Sb2SeTe2, 2D sheet
functional: PBE+D3(BJ)
remark: doubtful
ionization potential: 4.8 eV

HfTiO4 (P2/c), (001) surface, 10.1 Å film
functional: SevenNet-l3i5 (machine-learned potential)
surface energy: 1.0 J/m2

ramsdellite MnO2 (Pnma), (001) surface, 7.0 Å film
functional: DFT-PBEsol
remark: not the ground state
electron affinity: 6.1 eV
experiment: MnO2 (β, P42/mnm): electron affinity 5.29 eV (pyrolytic, high vacuum after heat treatment)

orthorhombic Pt2VSi3 (Pmc21, #26)
functional: DFT-PBE
density of states within about 0.4 eV of the Fermi level: 0.315 states/eV per atom